Calculated properties

crystal, space group, system, functional, result
L11 PtCu, -, "[112̄0] axis strained by -1.5%, remaining dimensions unchanged", AM05, "near-Fermi-level density of states (DOS, window half-width ≈ 0.2 eV) 0.429 states/eV per atom; average electron speed at the Fermi level 7.358 10⁵ m/s"
UAgGa, P63/mmc, -, HSE06, "near-Fermi-level density of states (DOS, window half-width ≈ 0.2 eV) 0.325 states/eV per atom; spin polarisation near the Fermi level -1.69 %; largest on-site spin moment 2.505 Bohr magnetons"
CuIn₂Bi, R3m, P = 3 GPa, WC, "near-Fermi-level density of states (DOS, window half-width ≈ 0.2 eV) 0.421 states/eV per atom; average electron speed at the Fermi level 9.441 10⁵ m/s"
SrIrNi, Imma, -0.8% strain applied along the [100] axis, r2SCAN-L, "near-Fermi-level density of states (DOS, window half-width ≈ 0.2 eV) 0.707 states/eV per atom"
BaMgAgGa, R3m, P = 6 GPa, HSE06, "near-Fermi-level density of states (DOS, window half-width ≈ 0.2 eV) 0.474 states/eV per atom; average electron speed at the Fermi level 4.123 10⁵ m/s"
CaIrGaSn, Cmc2₁, P = 2 GPa, HSE12s+SOC, "near-Fermi-level density of states (DOS, window half-width ≈ 0.2 eV) 0.383 states/eV per atom"
InH₃, R3̄c, P = 10 GPa, PBEsol, "near-Fermi-level density of states (DOS, window half-width ≈ 0.2 eV) 0.037 states/eV per atom"
In₃GaBSb₅, R3m, -3% strain applied along the [0001] axis, HSE06, "near-Fermi-level density of states (DOS, window half-width ≈ 0.2 eV) 0.045 states/eV per atom"